Calculated properties

Calculations on InGaO3 (space group Pcca, #54) with N12-SX yield a calculated band gap of 3.28 eV. Measurements on InGaO3 (β-Ga2O3 type, C2/m) find a band gap of 3.3 eV (approximate).
Calculations on ordered Sn0.3Si0.7 (space group I-4m2, #119) (same cell size and shape as Ge3Si7) with MACE-MPA-0 (machine-learned potential) (remark: without LO-TO splitting) yield a highest-frequency Γ mode without LO–TO splitting of 521 cm^-1.
With HSE06, we obtain for Cd4ZnSe5 (space group I-4m2) a density of 5.445 g cm⁻³, a ⟨d_NN⟩ of 2.608 Å, a unit-cell parameter a of 4.269 Å, a length of lattice vector c of 30.45 Å and an average distance from the Se site to its 4 nearest neighbors of 2.623 Å.
Calculations on LiHf2N3 (space group P-3m1, #164) with HSE06 yield a calculated lowest direct bandgap of 3.781 eV.
With SevenNet-l3i5 (machine-learned potential), we obtain for W3Ag (space group Pm-3m, #221) a formation energy from the elements of 0.61 eV per atom.
With PBEsol, we obtain for AsAlNP (space group P2221) (remark: without LO-TO splitting) a highest-frequency Γ mode without LO–TO splitting of 783 cm^-1.
With r2SCAN, we obtain for Y4AgGa (space group P4/mmm, #123) a phonon resistivity ρ_ph perpendicular to c at T = 300 K of 110.2 μΩ·cm, a ρ_c (phonon-limited, 300 K) of 283.6 μΩ·cm, a λ_ep of 0.978 and an electron mean free path at 300 K of 1.821 nm.
Calculations on Ba3RaPd2O6 (space group C2, #5) with r2SCAN+rVV10 yield a formation energy from the elements of -2.22 eV per atom.
With PBEsol on HSE06 bands with spin–orbit coupling, we obtain for hexagonal diamond (C) a directionally averaged electron mobility at 300 K of 22770 cm2/V·s, an in-plane (basal) electron mobility at 300 K of 16980 cm2/V·s, a c-axis component of the electron mobility tensor at 300 K of 34340 cm2/V·s, a hole mobility at 300 K averaged over x, y and z of 6682 cm2/V·s, a hole mobility perpendicular to the c axis at 300 K of 6676 cm2/V·s and a c-axis μ_p at 300 K of 6694 cm2/V·s. As measured, C (diamond, Fd-3m) has an electron mobility of 0.18 m²/(V s) (low field) and a hole mobility of 1600 cm²/(V s) (natural diamond). As measured, C (graphite, P63/mmc) has an electron mobility of 20000 cm²/(V s) (in the basal plane), an electron mobility of 100 cm²/(V s) (along c, 300 K), a hole mobility of 10100 cm²/(V s) (7e+18 carriers per cm³, in the basal plane, 300 K, majority carriers, natural single crystal, galvanomagnetic measurements) and a hole mobility of 90 cm²/(V s) (along c, 300 K).
Calculations on chalcopyrite CdSnAs2 with PET-OMAD-S (machine-learned potential) yield a cell volume per atom of 28.0 Å³/atom.
Calculations on HfCuSiP (space group P4/nmm, #129) with r2SCAN yield a density of 8.394 g cm⁻³, a ⟨d_NN⟩ of 2.505 Å, a unit-cell parameter a of 3.551 Å, a length of lattice vector c of 9.445 Å and an average distance from the Hf site to its 12 nearest neighbors of 2.867 Å.
Calculations on La3YBi4 (space group Cmmm, #65) with HSE06 yield a cell volume per atom of 35.2 Å³/atom.
Calculations on Nb5Fe (space group P4/mmm) with MEAM (force field) yield a bulk modulus K of 174 GPa.
With PET-OMat-S (machine-learned potential), we obtain for Mo3Co3Al2 (space group R32) (at 4 GPa) a minimum optical phonon frequency ω_min at the Γ point (imaginary modes negative) of 56.71 cm^-1.
Calculations on Ge2Si2C (space group R3m, #160) with optB88-vdW yield a D(E) averaged from about 0.2 eV below to about 0.2 eV above E_F of 0.126 states/eV per atom.
Calculations on AuAg2Zn (space group P4/mmm, #123) with PBEsol (remark: without LO-TO splitting) yield a highest-frequency Γ mode without LO–TO splitting of 179 cm^-1.